Calculated properties

compound  symmetry  case  functional  remark  result  observed
Hf3TaS2Se6  P2/m  -  rVV10  -  N(E) within ~0.4 eV of E_F 0.322 states/eV per atom  -
Ni1 Pt2 Y3  P21/m, monoclinic  calcium dopant on an yttrium site (next to 1 Ni and 6 Pt), substitution level 1/12  r2SCAN+SOC  -  N(E) within ~0.4 eV of E_F 0.605 states/eV per atom  -
orthorhombic indium(III) tungstate  -  -  HISS  -  computed electronic band gap 7.09 eV  -
Po3 Te1 Y4  Pm-3m, cubic  -  r2SCAN+SOC  -  formation energy -1.13 eV atom⁻¹  -
MgCd3Te4  Cm  -  r2SCAN  -  mean atomic volume 34.9 Å3/atom  -
Au4 Pd2 Ti1  C2/m, monoclinic  (100) surface plane, 13.5 Å thick layer  mBEEF  doubtful: it includes the strain energy of another functional's geometry  specific surface energy 1.30 J m-2  -
Al2 In1 La9  P4/mmm, tetragonal  yttrium dopant on a lanthanum site (site 3 of 4), substitution level 1/18  HSE06  -  N(E) within ~0.4 eV of E_F 0.935 states/eV per atom  -
Hg1 Mg1 Te6 Zn4  Cm, monoclinic  aluminum dopant on a zinc site (site 1 of 4), doped with 8.33% aluminum  r2SCAN  -  cell parameter a 16.46 angstrom; unit cell dimension b 4.412 angstrom; lattice parameter c 10.56 angstrom; mean distance between the dopant and its 4 nearest neighbours 2.659 angstrom; change in average atomic volume 1.079 %  -
AgBS2  P21  -  PBEsol  -  mean atomic volume 17.8 Å3/atom  -
Pd2 Y1 Zn4  P42/mnm, tetragonal  (100) surface plane, 7.3 Å thick layer  optB88-vdW  doubtful  N(E) within ~0.2 eV of E_F 0.603 states/eV per atom  -
MoP (molybdenum monophosphide)  P3m1, trigonal  lead dopant on a molybdenum site, substitution level 1/18  LDA  doubtful: it includes the strain energy of another functional's geometry  ΔE_sub 6.24 eV  -
AgAlSe2  R-3m  (10-10) surface, 4.3 Å film  LDA  doubtful  workfunction 5.35 eV  -
As5 In6 Sb1  P-4m2, tetragonal  -  r2SCAN  -  cell parameter a 4.378 angstrom; lattice parameter c 18.52 angstrom  -
Cr1 Mn1 O8 Sb2  Cmmm, orthorhombic  -  r2SCAN  not the ground state  computed energy separation between the highest filled and lowest empty states 0.153 eV  -
Cd1 Hg2 S1 Te2  Imm2, orthorhombic  (100) surface plane, 8.9 Å thick layer  SCAN+rVV10  -  ionisation energy 5.28 eV  -
Ge1 Pd5 Pt1 Si2  Amm2, orthorhombic  (010) surface plane, 16.7 Å thick layer  HSE12s  -  workfunction 4.66 eV  -
HfSiO4 (hafnium(IV) silicate)  I41/amd, tetragonal  manganese dopant on a hafnium site, substitution level 1/6  PBEsol  -  ΔE_sub 9.36 eV  -
VSnGe  P3212  -  r2SCAN  -  mean atomic volume 17.2 Å3/atom  -
delta-Pd2Al3  P-3m1, trigonal  -  LDA  -  N(E) within ~0.4 eV of E_F 0.238 states/eV per atom  -
RhPdBi4  P4/mmm  -  PBEsol  without LO-TO splitting  maximum zone-center phonon frequency (no LO-TO splitting) 133 cm-1  -
Al1 Mo1 Ta1 W1  I4/mmm, tetragonal  -  HSE06  -  formation energy -0.01 eV atom⁻¹  -
HfSe3 (hafnium triselenide)  -  neutral vacant selenium site (4-fold site) in a sheet, 32-atom host supercell  r2SCAN  doubtful  workfunction 5.50 eV  -
Nb4 S2 Se2 Ta1  C2/m, monoclinic  neutral tantalum-on-selenium antisite, 27-atom host supercell  r2SCAN  -  mean radial shift ⟨Δr⟩ of the defect's first neighbours (negative if inward) -0.003 angstrom; greatest distance moved by any host atom 0.127 angstrom  -
stannite-type CZGeS  -  boron dopant on a copper site, substitution level 1/8  r2SCAN  -  cell parameter a 5.297 angstrom; lattice parameter c 10.58 angstrom; mean distance between the dopant and its 4 nearest neighbours 1.979 angstrom; change in average atomic volume 0.241 %  -
Sc3 Si1 Te2  C2/m, monoclinic  germanium dopant on a silicon site, substitution level 1/6  r2SCAN  -  N(E) within ~0.4 eV of E_F 0.406 states/eV per atom  -
Nb2 S5 Te3 W2  P3m1, trigonal  -  r2SCAN+D3(BJ)  -  cell parameter a 3.370 angstrom; lattice parameter c 26.01 angstrom  -
alpha-AgGaO2  R-3m  Hf substituting for Ga, 25% Hf  mBJ  -  computed maximum gap around the Fermi energy 1.533 eV; computed energy separation between the highest filled and lowest empty states 0.000 eV  undoped AgGaO2 (α, delafossite, R-3m): band gap 2.38 eV
Pd1 Rh2 Ru1  R-3m, rhombohedral  (10-10) surface plane, 7.7 Å thick layer  PBEsol  -  N(E) within ~0.2 eV of E_F 1.417 states/eV per atom  -
Si3 Y1  I4/mmm, tetragonal  vanadium dopant on an yttrium site (site 2 of 2), substitution level 1/8  v2-sregTM  doubtful: the run may have ended in a false, metastable or unconverged electronic or spin state  N(E) within ~0.4 eV of E_F 0.434 states/eV per atom; spin polarization ratio near the Fermi energy 0.42 %; M_tot per cell 0.170 μB; highest spin magnetic moment among all atomic sites 0.008 μB  -
Hf1 Mg1 Sc2  R-3m, rhombohedral  (10-10) surface plane, 9.2 Å thick layer  HSE06  -  computed electronic band gap 0.00 eV  -
Zr3Ga3Al  -  (100) film, about 10 Å thick (on the ordered crystal's own axes), with Ge for the outermost Al  r2SCAN  -  workfunction 3.66 eV  -
Ag4 Ca1 La1 Mg2  R-3m, rhombohedral  neutral magnesium-on-lanthanum antisite, 32-atom host supercell  LDA  -  N(E) within ~0.4 eV of E_F 0.525 states/eV per atom  -